Calculated properties

| crystal | space group | system | method | result |
|---|---|---|---|---|
| monoclinic Ir2CoRuSi8 | P2/m | 2.5 GPa | LDA (VWN) | average DOS within approximately ±0.4 eV of the Fermi level 0.430 states/eV per atom |
| In3Al2P5 | R3m | +2.4% biaxial strain in the (0001) plane | MACE-MPA-0 (machine-learned potential) | mean atomic volume 24.9 Å^3/atom |
| monoclinic Al2GaIn2P5 | Cm | (001) plane strained biaxially by -3% | MACE-MPA-0 (machine-learned potential) | E_strain 16.77 meV/atom; half-trace of the in-plane stress tensor (compression negative) -3.901 GPa |
| tetragonal Co2Cu2AsSb | P4mm | - | PET-OMat-S (machine-learned potential) | B_0 116 GPa |